Simulation summary

Compound; Symmetry; Theory; Bulk modulus K [GPa]
ordered AlP0.5As0.5; Pm, monoclinic; GGA-PBEsol; 79